When trigonal ordered Ge0.25Si0.75O2 [P312, no. 149] (P312 order with 38% unlike pairs) is calculated with TPSS (remark: doubtful: it includes the strain energy of another functional's geometry), the total-energy difference E − E(ordered P3) is -0.641 meV/atom.